compound	system	functional	remark	result
oxidation reaction between H2SO5(aq) and the silicon-carbon bond of Si(OSiH3)2(OH)-CH3 (cluster representation of a low-permittivity organosilicate)	multi-step oxidation pathway, 3 extra explicit waters, 1 mol L⁻¹ pre-associated etchant	PBE0-D3(BJ)/SMD//B3LYP-D4	this method missed its lab check; B3LYP-D4 and ωB97M-V disagree, so the saddle may be misplaced	Gibbs energy barrier at 25 °C (largest rise from the reactants or any minimum reached first) 147.7 kJ/mol; log10 of the Eyring rate per bond in s⁻¹ (25 °C, 1 mol/L of preassociated etchant) -13.1
Ge–F bond cleavage in Ge(OH)3-F by HF2⁻ in aqueous solution	1 M etchant, 3 more waters treated explicitly, associative channel	ωB97M-V/SMD//B3LYP-D4	this method missed its lab check	Gibbs energy barrier at 25 °C (largest rise from the reactants or any minimum reached first) 24.8 kJ/mol; log10 of the Eyring rate per bond in s⁻¹ (25 °C, 1 mol/L of etchant) 8.4
H3PO4-mediated splitting of the Sn–O bond in the SnF3-OSi(OH)3 cluster model of tin silicate in aqueous media	3 additional explicit water molecules, 1 M etchant, pathway in which the metal first binds the incoming group	PBE0-D3(BJ)/SMD//B3LYP-D4	this method missed its lab check; the metal has fewer neighbors than in many solids, so may react far more easily than its film; the metal may hold too few waters; ωB97M-V's barriers on metals are below measured ones; forms with a further bridge, which can be much lower, were left out	Gibbs energy barrier at 25 °C (largest rise from the reactants or any minimum reached first) 66.5 kJ/mol; log10 of the Eyring rate per bond in s⁻¹ (25 °C, 1 mol/L of etchant) 1.1
aqueous-phase hydrolysis of the Ge-O linkage by water in the Ge(OH)3-OGe(OH)3 cluster representing GeO2	associative route in pure H₂O, 4 explicit waters in addition to the reactants	ωB97M-V/SMD//B3LYP-D4	this method missed its lab check	Gibbs energy barrier at 25 °C (largest rise from the reactants or any minimum reached first) 51.6 kJ/mol; log10 of the Eyring rate per bond in s⁻¹ (25 °C, in pure water) 3.8
Y–O bond cleavage in YCl2(H2O)-OY(OH)2(H2O) (a cluster model of Y2O3) by HF in aqueous solution	3 additional explicit waters, etchant concentration 1 mol L⁻¹, via initial coordination of the entering ligand to the metal, not the lowest route located	ωB97M-V/SMD//B3LYP-D4	this method missed its lab check; the metal has fewer neighbors than in many solids, so may react far more easily than its film; the metal may hold too few waters; ωB97M-V's barriers on metals are below measured ones; forms with a further bridge, which can be much lower, were left out	Gibbs energy barrier at 25 °C (largest rise from the reactants or any minimum reached first) 65.9 kJ/mol
acid hydrolysis of the Ge-Ge bond of GeH(GeH3)2-GeH3 with H3O⁺ in aqueous solution (germanium cluster model)	3 extra explicit H2O, [etchant] = 1 M, direct, adduct-free alternative to the lowest pathway found	LC-ωPBE-D3(BJ)/SMD//B3LYP-D4	this method missed its lab check; ωB97M-V's barriers for Ge and SiGe are far above those from measured etch rates	Gibbs energy barrier at 25 °C (largest rise from the reactants or any minimum reached first) 200.5 kJ/mol
the aqueous cleavage of the Si-N bond of Si(OPO(OH)2)(OH)2-NHSiH3 (a cluster model of nitride in phosphoric acid) by water (helped by NH3)	3 further explicit waters, etchant at 1 mol/L, an alternative to the lowest path found, associative path	r²SCAN-D4/SMD//B3LYP-D4	this method missed its lab check; ωB97M-V's Si-N barriers are far below those from measured etch rates	Gibbs energy barrier at 25 °C (largest rise from the reactants or any minimum reached first) 57.2 kJ/mol